Calculated properties

Ba2Au3GaSb4 in P-4m2 was studied in r2SCAN+rVV10, where its volume equals 26.7 Å³/atom.
orthorhombic NpCuCsSe$_3$ in #63 was studied in r2SCAN+rVV10, where its volume equals 28.8 Å³/atom.